* amorphous As7Sb7Te86: r2SCAN+rVV10 (remark: a learned potential made the glass) harmonic specific heat at 500 K 0.200 J/(g K), harmonic specific heat at 600 K 0.201 J/(g K)
* melt-quenched amorphous Al₀.₇₉Hf₀.₂₁O₀.₇N₀.₆: r2SCAN+rVV10 (remark: a learned potential made the glass) harmonic specific heat at 100 K 0.150 J/(g K), harmonic specific heat at 150 K 0.254 J/(g K), harmonic specific heat at 200 K 0.347 J/(g K), harmonic specific heat at 250 K 0.423 J/(g K), harmonic specific heat at 300 K 0.484 J/(g K), harmonic specific heat at 400 K 0.566 J/(g K)
* amorphous As5Te49Se46: r2SCAN+rVV10 (remark: a learned potential made the glass) harmonic specific heat at 100 K 0.194 J/(g K), harmonic specific heat at 150 K 0.217 J/(g K), harmonic specific heat at 200 K 0.228 J/(g K), harmonic specific heat at 250 K 0.233 J/(g K), harmonic specific heat at 300 K 0.236 J/(g K), harmonic specific heat at 400 K 0.239 J/(g K)
* melt-quenched amorphous (Ta₂O₅)₀.₅₂₇(SiO₂)₀.₄₇₃: r2SCAN+rVV10 (remark: a learned potential made the glass) harmonic specific heat at 500 K 0.415 J/(g K), harmonic specific heat at 600 K 0.433 J/(g K)
* a-Fe₇₉Co₇B₁₄ (at.%): r2SCAN meta-GGA (remark: a learned potential made the glass; some cells are partly ordered) harmonic specific heat at 500 K 0.479 J/(g K), harmonic specific heat at 600 K 0.486 J/(g K)
* melt-quenched amorphous ZnO–Ga₂O₃–In₂O₃ (80.2 mol% ZnO, 15.6 mol% Ga₂O₃, 4.2 mol% In₂O₃): r2SCAN+rVV10 (remark: a learned potential made the glass) harmonic specific heat at 100 K 0.226 J/(g K), harmonic specific heat at 150 K 0.320 J/(g K), harmonic specific heat at 200 K 0.391 J/(g K), harmonic specific heat at 250 K 0.443 J/(g K), harmonic specific heat at 300 K 0.480 J/(g K), harmonic specific heat at 400 K 0.527 J/(g K)
* amorphous Si67La19Ti14 oxide: r2SCAN+rVV10 (remark: a learned potential made the glass) harmonic specific heat at 100 K 0.231 J/(g K), harmonic specific heat at 150 K 0.345 J/(g K), harmonic specific heat at 200 K 0.437 J/(g K), harmonic specific heat at 250 K 0.512 J/(g K), harmonic specific heat at 300 K 0.573 J/(g K), harmonic specific heat at 400 K 0.664 J/(g K)
* melt-quenched amorphous Si₀.₆₁La₀.₃₉O₁.₃₈N₀.₂₈: r2SCAN+rVV10 (remark: a learned potential made the glass) harmonic specific heat at 500 K 0.568 J/(g K), harmonic specific heat at 600 K 0.597 J/(g K)
* melt-quenched amorphous H₁₀N₂₅Si₆₅ (2.243 g/cc): r2SCAN+rVV10 (remark: a learned potential made the glass) harmonic specific heat at 100 K 0.257 J/(g K), harmonic specific heat at 150 K 0.427 J/(g K), harmonic specific heat at 200 K 0.565 J/(g K), harmonic specific heat at 250 K 0.673 J/(g K), harmonic specific heat at 300 K 0.756 J/(g K), harmonic specific heat at 400 K 0.870 J/(g K)
* melt-quenched amorphous (Ga₂O₃)₀.₂₇₄(MgO)₀.₄₃(In₂O₃)₀.₂₀₇(SnO₂)₀.₀₈₉: r2SCAN+rVV10 (remark: a learned potential made the glass) harmonic specific heat at 500 K 0.564 J/(g K), harmonic specific heat at 600 K 0.583 J/(g K)
* amorphous As13Sb10Te53Se24: r2SCAN+rVV10 (remark: a learned potential made the glass) harmonic specific heat at 100 K 0.185 J/(g K), harmonic specific heat at 150 K 0.207 J/(g K), harmonic specific heat at 200 K 0.216 J/(g K), harmonic specific heat at 250 K 0.221 J/(g K), harmonic specific heat at 300 K 0.223 J/(g K), harmonic specific heat at 400 K 0.226 J/(g K)
* amorphous Co50Fe21Al17Nb12: r2SCAN meta-GGA (remark: a learned potential made the glass; some cells are partly ordered) harmonic specific heat at 100 K 0.234 J/(g K), harmonic specific heat at 150 K 0.317 J/(g K), harmonic specific heat at 200 K 0.361 J/(g K), harmonic specific heat at 250 K 0.386 J/(g K), harmonic specific heat at 300 K 0.400 J/(g K), harmonic specific heat at 400 K 0.416 J/(g K)
* melt-quenched amorphous Si₀.₆La₀.₂₄Al₀.₁₆O₀.₅₇N₀.₈₂: r2SCAN+rVV10 (remark: a learned potential made the glass) harmonic specific heat at 500 K 0.649 J/(g K), harmonic specific heat at 600 K 0.687 J/(g K)
* melt-quenched amorphous Ag₁₉Ge₄₃Te₃₈ (at.%): r2SCAN+rVV10 (remark: a learned potential made the glass) harmonic specific heat at 100 K 0.194 J/(g K), harmonic specific heat at 150 K 0.220 J/(g K), harmonic specific heat at 200 K 0.232 J/(g K), harmonic specific heat at 250 K 0.238 J/(g K), harmonic specific heat at 300 K 0.241 J/(g K), harmonic specific heat at 400 K 0.244 J/(g K)
* melt-quenched amorphous (SiO₂)₀.₆₁₇(Li₂O)₀.₁₄₂(Al₂O₃)₀.₀₉₃(SrO)₀.₁₄₈: r2SCAN+rVV10 (remark: a learned potential made the glass) harmonic specific heat at 100 K 0.276 J/(g K), harmonic specific heat at 150 K 0.429 J/(g K), harmonic specific heat at 200 K 0.554 J/(g K), harmonic specific heat at 250 K 0.656 J/(g K), harmonic specific heat at 300 K 0.738 J/(g K), harmonic specific heat at 400 K 0.858 J/(g K)
* melt-quenched amorphous Hf₀.₆₂Zr₀.₃₈O₀.₈₆N₀.₇₆: r2SCAN+rVV10 (remark: a learned potential made the glass) harmonic specific heat at 100 K 0.122 J/(g K), harmonic specific heat at 150 K 0.182 J/(g K), harmonic specific heat at 200 K 0.229 J/(g K), harmonic specific heat at 250 K 0.265 J/(g K), harmonic specific heat at 300 K 0.291 J/(g K), harmonic specific heat at 400 K 0.325 J/(g K)
* melt-quenched amorphous (SiO₂)₀.₅₇₇(MgO)₀.₃₉₂(Al₂O₃)₀.₀₃₁: r2SCAN+rVV10 (remark: a learned potential made the glass) harmonic specific heat at 500 K 1.01 J/(g K), harmonic specific heat at 600 K 1.07 J/(g K)
* melt-quenched amorphous C₇₈H₂₂ (2.332 g/cc): r2SCAN+rVV10 (remark: a learned potential made the glass) harmonic specific heat at 100 K 0.123 J/(g K), harmonic specific heat at 150 K 0.269 J/(g K), harmonic specific heat at 200 K 0.440 J/(g K), harmonic specific heat at 250 K 0.621 J/(g K), harmonic specific heat at 300 K 0.802 J/(g K), harmonic specific heat at 400 K 1.13 J/(g K)
* melt-quenched amorphous Al₀.₅₄Hf₀.₄₆O₁.₀₃N₀.₄₆: r2SCAN+rVV10 (remark: a learned potential made the glass) harmonic specific heat at 500 K 0.447 J/(g K), harmonic specific heat at 600 K 0.467 J/(g K)
* a-Fe₅₉Nb₁₄B₂₇ (at.%): r2SCAN meta-GGA (remark: a learned potential made the glass) harmonic specific heat at 500 K 0.473 J/(g K), harmonic specific heat at 600 K 0.483 J/(g K)
* melt-quenched amorphous Cu₅₈Si₂₈P₁₄ (at.%): r2SCAN meta-GGA (remark: a learned potential made the glass) harmonic specific heat at 500 K 0.491 J/(g K), harmonic specific heat at 600 K 0.496 J/(g K)
* amorphous Si72H28 at 2.260 g/cm³: r2SCAN+rVV10 (remark: a learned potential made the glass) harmonic specific heat at 100 K 0.311 J/(g K), harmonic specific heat at 150 K 0.483 J/(g K), harmonic specific heat at 200 K 0.626 J/(g K), harmonic specific heat at 250 K 0.736 J/(g K), harmonic specific heat at 300 K 0.817 J/(g K), harmonic specific heat at 400 K 0.922 J/(g K)
* melt-quenched amorphous Sb₅₉Se₄₁ (at.%): r2SCAN+rVV10 (remark: a learned potential made the glass) harmonic specific heat at 500 K 0.237 J/(g K), harmonic specific heat at 600 K 0.238 J/(g K)
* amorphous Ge24Se50Te26: r2SCAN+rVV10 (remark: a learned potential made the glass) harmonic specific heat at 100 K 0.197 J/(g K), harmonic specific heat at 150 K 0.232 J/(g K), harmonic specific heat at 200 K 0.249 J/(g K), harmonic specific heat at 250 K 0.258 J/(g K), harmonic specific heat at 300 K 0.263 J/(g K), harmonic specific heat at 400 K 0.269 J/(g K)